Calculated properties

ordered InAs₀.₂Sb₀.₈ (C2/m), In_Sb⁰ (site 1 of 2), 30 atoms/cell
functional: PBEsol
mean outward shift of the defect site's first shell of neighbours: 0.091 Å
largest shift of a host atom: 0.121 Å

Al₁₂CoMn (Amm2), Mn_Al⁰ (next to 9 Al and 2 Co), 42 atoms/cell
functional: r²SCAN
remark: doubtful
mean outward shift of the defect site's first shell of neighbours: -0.015 Å
largest shift of a host atom: 0.115 Å